Simulation summary

Calculations on a (11-20)-oriented Co3PtNi2 surface [P3m1] (6.4 Å thin film) with HSEsol (remark: doubtful: the run may have ended in a false, metastable or unconverged electronic or spin state) yield a work function of 4.51 eV.

With DFT (PBEsol), we obtain for the (11-20) surface of KRhF6 [R-3] (11.2 Å film) a work function of 7.77 eV.

Calculations on the (100) surface of LaPd2SbP [P4/nmm] (4.5 Å film) with r2SCAN+SOC yield a work function of 4.37 eV.

Calculations on a (110)-oriented Ti8Nb surface [I4/mmm] (6.1 Å thin film) with DFT (PBEsol) yield a work function of 4.13 eV.

Calculations on a (001)-oriented scandium monogermanide surface [Pnma] (10.8 Å thin film) with DFT (r2SCAN) yield a work function of 3.77 eV.

With optB88-vdW, we obtain for a (010) film of MgLa2IrO6 (about 8 Å thick) a work function of 4.61 eV.

With hybrid DFT (HSE06), we obtain for a (101)-oriented film of LaRu2Sb2 (around 8 Å in thickness, indices relative to the ordered structure's axes, outermost Sb exchanged for As) (remark: doubtful) a work function of 4.61 eV.

Calculations on a (100)-oriented CePtSi surface [I41md] (6.1 Å thin film) with DFT (r2SCAN) yield a work function of 3.63 eV.

With DFT (LDA), we obtain for the (0001) surface of Au6GeBi2 [P-3m1] (5.8 Å film) a work function of 5.24 eV.

With r2SCAN+rVV10, we obtain for a (11-20)-oriented SrAl surface [R-3m] (6.7 Å thin film) a work function of 3.17 eV.

Calculations on a (110)-oriented MnFe2PtNi2 surface [P4mm] (5.6 Å thin film) with DFT (PBEsol) (remark: not the ground state) yield a work function of 4.83 eV.

With hybrid DFT (HSE06), we obtain for a (001)-oriented film of Fe4Zn3 (around 10 Å thick, {100} surface in the parent cubic setting, substitutional Hg on the outermost Zn sites) (remark: doubtful) a work function of 4.26 eV.

With TM, we obtain for a (11-20)-oriented Be2Hf surface [P6/mmm] (9.4 Å thin film) a work function of 4.35 eV.

With DFT (PBEsol), we obtain for a (101) film of Nb4CrSi3 (about 9 Å thick, with V for the outermost Nb) a work function of 4.43 eV.

Calculations on a (100)-oriented film of HfTi2O (around 9 Å in thickness, indices relative to the ordered structure's axes, outermost Ti exchanged for Mo) with DFT (PBEsol) yield a work function of 4.05 eV.

Calculations on a (110)-oriented Ti2TaMn3 surface [P4/mmm] (8.4 Å thin film) with DFT (r2SCAN) (remark: doubtful) yield a work function of 4.61 eV.

Calculations on a (10-10)-oriented Zr3IrNi2Zn3 surface [P-62m] (18.3 Å thin film) with hybrid DFT (HSE06) yield a work function of 3.76 eV.

With DFT (r2SCAN), we obtain for a (010)-oriented Sr2Ag surface [C2/m] (8.6 Å thin film) a work function of 2.62 eV.

Calculations on a (0001)-oriented film of Au2Ag3 (around 12 Å thick, {111} surface in the parent cubic setting, substitutional Li on the outermost Ag sites) with hybrid DFT (HSE06) (remark: doubtful) yield a work function of 3.74 eV.

With DFT (PBEsol), we obtain for a (10-10)-oriented Sr2CaAg3 surface [P-3m1] (9.3 Å thin film) a work function of 2.78 eV.

Calculations on a (110)-oriented Hf3Mn2Pd surface [P4/mmm] (9.0 Å thin film) with DFT (PBEsol) yield a work function of 4.26 eV.

With optB88-vdW, we obtain for the (10-10) surface of MnIr3Al2 [P-3m1] (14.7 Å film) a work function of 4.66 eV.

With vdW-DF2, we obtain for a (001)-oriented RuGeSi surface [P4/nmm] (16.1 Å thin film) a work function of 4.74 eV.

Calculations on a (101)-oriented film of Sr6Sb3O2 (around 15 Å in thickness, indices relative to the ordered structure's axes, outermost O exchanged for C) with vdW-DF2 (remark: doubtful) yield a work function of 2.97 eV.

With rVV10, we obtain for a sheet of AuF2 [Cmce] (4 layers) a work function of 6.57 eV.

Calculations on a (11-20)-oriented Sc2N surface [P63mc] (9.6 Å thin film) with optPBE-vdW yield a work function of 3.25 eV.

Calculations on a (110)-oriented NiSn6Bi surface [C2/m] (10.3 Å thin film) with DFT (r2SCAN) yield a work function of 4.26 eV.

With r2SCAN+SOC, we obtain for a (100)-oriented tantalum phosphide surface [I41md] (9.9 Å thin film) a work function of 4.80 eV.

With hybrid DFT (HSE06), we obtain for a (010)-oriented Ni2SnSb surface [Pbcm] (10.2 Å thin film) a work function of 4.56 eV.

With DFT (PBEsol), we obtain for a (100)-oriented Au8Al surface [C2/m] (17.6 Å thin film) a work function of 4.95 eV.

With hybrid DFT (HSE06), we obtain for the (010) surface of PdGa3Sn [P21/m] (7.8 Å film) a work function of 4.21 eV.

With HSE12, we obtain for a (110)-oriented Pt3Ni surface [Pmmm] (6.6 Å thin film) a work function of 5.19 eV.